Calculated properties

## CrRuIr6 (space group P4/mmm)
PBEsol+DMFT results
largest lasting moment of a d shell in the paramagnet: 1.074 μB
largest instantaneous moment of a d shell: 2.317 μB

## orthorhombic Mg3MnO4 (space group Cmmm, #65), substitutional aluminum impurity at the manganese site, substituted fraction x = 1/8
PBEsol+DMFT results
largest lasting moment of a d shell in the paramagnet: 4.845 μB
largest instantaneous moment of a d shell: 4.861 μB

## rhombohedral Mn2TiCrTe6 (space group R3, #146), substitutional tin impurity at the manganese site (next to 6 Te and 1 Ti), substituted fraction x = 1/8
PBEsol+DMFT results
largest lasting moment of a d shell in the paramagnet: 3.540 μB
largest instantaneous moment of a d shell: 3.692 μB

## tetragonal Mn3Ge (space group I4/mmm, #139)
PBEsol+DMFT results
largest lasting moment of a d shell in the paramagnet: 2.086 μB
largest instantaneous moment of a d shell: 2.682 μB

## A15 V3Ge (space group Pm-3n), As substituting for Ge, 1 in 8
PBEsol+DMFT results
largest lasting moment of a d shell in the paramagnet: 0.298 μB
largest instantaneous moment of a d shell: 1.885 μB

## tetragonal Ti3MoFe2 (space group P4/mmm, #123)
PBEsol+DMFT results
largest lasting moment of a d shell in the paramagnet: 0.167 μB
largest instantaneous moment of a d shell: 1.771 μB
mass enhancement of the quasiparticles: 1.216

## monoclinic Ta2TiO6 (space group Cm, #8)
PBEsol+DMFT results
largest lasting moment of a d shell in the paramagnet: 0.139 μB
largest instantaneous moment of a d shell: 1.273 μB

## monoclinic Fe5Pt4Pd (space group P2/m, #10), substitutional aluminum impurity at the iron site (next to 4 Fe, 2 Pd and 6 Pt), substituted fraction x = 1/20
PBEsol+DMFT results
largest lasting moment of a d shell in the paramagnet: 2.783 μB
largest instantaneous moment of a d shell: 2.944 μB

## orthorhombic ZnCrAlS4 (space group Imma, #74), substitutional lead impurity at the aluminum site, substituted fraction x = 1/4
PBEsol+DMFT results
largest lasting moment of a d shell in the paramagnet: 3.078 μB
largest instantaneous moment of a d shell: 3.290 μB

## cubic Co7Si (space group Fm-3m, #225)
PBEsol+DMFT results
largest lasting moment of a d shell in the paramagnet: 0.654 μB
largest instantaneous moment of a d shell: 1.611 μB

## TaVN (space group P3m1)
PBEsol+DMFT results
largest lasting moment of a d shell in the paramagnet: 0.203 μB
largest instantaneous moment of a d shell: 1.814 μB

## rhombohedral La2FeZnO6 (space group R-3, #148), neutral antisite iron on the zinc sublattice, 40-site supercell
PBEsol+DMFT results
largest lasting moment of a d shell in the paramagnet: 4.502 μB
largest instantaneous moment of a d shell: 4.549 μB

## rhombohedral Li4RuH6 (space group R-3c, #167), neutral vacancy on the lithium sublattice (6-fold site), 44-site supercell
PBEsol+DMFT results
largest lasting moment of a d shell in the paramagnet: 0.406 μB
largest instantaneous moment of a d shell: 1.290 μB

## hexagonal TiCo6Si6(10-11) (space group P6/mmm, #191), 7.3 Å thick layer
PBEsol+DMFT results
largest lasting moment of a d shell in the paramagnet: 0.483 μB
largest instantaneous moment of a d shell: 1.618 μB
mass enhancement of the quasiparticles: 1.551

## cubic MnTe (space group F-43m, #216)
PBEsol+DMFT results
largest lasting moment of a d shell in the paramagnet: 4.825 μB
largest instantaneous moment of a d shell: 4.843 μB

## cubic IrRhZnSi(110) (space group F-43m, #216), 4.2 Å thick layer
PBEsol+DMFT results
largest lasting moment of a d shell in the paramagnet: 0.087 μB
largest instantaneous moment of a d shell: 1.128 μB
mass enhancement of the quasiparticles: 1.076

## orthorhombic NbW2Al (space group Immm, #71)
PBEsol+DMFT results
largest lasting moment of a d shell in the paramagnet: 0.062 μB
largest instantaneous moment of a d shell: 1.618 μB
mass enhancement of the quasiparticles: 1.005

## tetragonal MnPt4Ni5 (space group P4/m, #83)
PBEsol+DMFT results
largest lasting moment of a d shell in the paramagnet: 3.748 μB
largest instantaneous moment of a d shell: 3.877 μB

## tetragonal MnCo4Ge6 (space group I-42m, #121)
PBEsol+DMFT results
largest lasting moment of a d shell in the paramagnet: 3.953 μB
largest instantaneous moment of a d shell: 4.040 μB

## trigonal Sc3Ru2In3 (space group P31m, #157), neutral indium self-interstitial, 24-site supercell
PBEsol+DMFT results
largest lasting moment of a d shell in the paramagnet: 0.099 μB
largest instantaneous moment of a d shell: 1.460 μB

## tetragonal MoCr3Rh4(100) (space group I4/mmm, #139), 3.7 Å thick layer
PBEsol+DMFT results
remark: not the ground state
largest lasting moment of a d shell in the paramagnet: 3.804 μB
largest instantaneous moment of a d shell: 3.994 μB

## tetragonal VRhNiZn(110) (space group P4mm, #99), 7.7 Å thick layer
PBEsol+DMFT results
largest lasting moment of a d shell in the paramagnet: 0.407 μB
largest instantaneous moment of a d shell: 1.948 μB
mass enhancement of the quasiparticles: 1.347

## hexagonal RhSn (space group P63/mmc, #194)
PBEsol+DMFT results
largest lasting moment of a d shell in the paramagnet: 0.059 μB
largest instantaneous moment of a d shell: 1.128 μB
mass enhancement of the quasiparticles: 1.063

## CsCl-type CoSi
PBEsol+DMFT results
largest lasting moment of a d shell in the paramagnet: 0.262 μB
largest instantaneous moment of a d shell: 1.314 μB